First-principles data

We ran HSE on a nearest-neighbor Zn$_{Al}$–Ge$_{Al}$ pair in α-alumina (space group R$\bar{3}$c) and found that its total magnetisation (charge state +2) is 2 μB, its total magnetisation (charge state +1) is 1 μB, its total magnetisation (charge state 0) is 0 μB and its total magnetisation (charge state -2) is 0 μB. We ran HSE on a nearest-neighbor Li$_{i}$–Ca$_{Hf}$ pair in monoclinic hafnium oxide and found that its total magnetisation (charge state -1) is 0 μB. When a nearest-neighbor V$_{C}$–Ti$_{Si}$ pair in 4H-silicon carbide is calculated with HSE (remark: another spin is within 0.1 eV), the total magnetisation (charge state 0) is 0 μB. We ran HSE on a nearest-neighbor Li$_{Ga}$–C$_{N}$ pair in wurtzite gallium nitride (space group P6$_3$mc) (remark: C_N–Li_Ga(+3) can rearrange into a lower defect; C_N–Li_Ga can rearrange into a lower defect) and found that its total magnetisation (charge state +3) is 0 μB. When a nearest-neighbor S$_{O}$–Ge$_{Si}$ pair in low quartz (silica) is calculated with HSE, the total magnetisation (charge state +1) is 1 μB, the total magnetisation (charge state 0) is 0 μB and the total magnetisation (charge state -1) is 1 μB. We ran HSE on a nearest-neighbor V$_{O}$–V$_{Hf}$ pair in HfZrO$_4$ (HZO) (space group Pc) (an ordered alloy) (remark: the host may rearrange around v_Hf–v_O(0)) and found that its total magnetisation (charge state 0) is 0 μB.